Simulation summary

crystal & symmetry & case & method & remark & surface energy per unit area [J/m2] \\
\hline
sulvanite copper niobium selenide & - & (100) facet & r2SCAN+rVV10 & - & 0.60 \\
Ta₂CrB₂ & P4/mbm & (301) facet, spin polarisation off & DFT (r2SCAN) & - & 3.89 \\
RhCuB & Fdd2 & (110) surface & DFT (r2SCAN) & - & 1.73 \\
HfRuGa & P6̄2m & (101̄1) facet & DFT (PBEsol) & - & 2.31 \\
Cd4BeTe5 & I-4 & (210) surface & r2SCAN+rVV10 & - & 0.40 \\
Sb₃Se₄ & R3̄m & (011̄5) facet & r2SCAN+rVV10 & - & 0.15 \\
Al₄C₂SeS & P3m1 & (101̄2) facet & DFT (r2SCAN) & - & 0.90 \\
HoRh₃Si₇ & R3̄c & (213̄1) facet & r2SCAN+rVV10 & - & 1.85 \\
InSbS₃ & P2₁/m & (101) facet & r2SCAN+rVV10 & - & 0.36 \\
Zn₄OTe₃ & P4̄3m & (100) facet & DFT (r2SCAN) & - & 0.22 \\
Hg₂In₅Te₂ & Cmce & (311) facet & r2SCAN+rVV10 & perhaps lowered by a distortion & 0.41 \\
HoFe₆Ga₆ & Immm & (101) facet & DFT (r2SCAN) & - & 1.68 \\
pyrite-type magnesium fluoride & - & (221) facet & DFT (r2SCAN) & - & 0.84 \\
Ba₃As₂P & P6̄2m & (112̄1) facet & DFT (r2SCAN) & may be polar & 0.65 \\
Fe3Ni2 & I4/mmm & (107) surface & DFT (r2SCAN) & - & 2.52 \\
stannite-type Cu₂ZnSiTe₄ & - & (001) facet & r2SCAN+rVV10 & - & 0.52 \\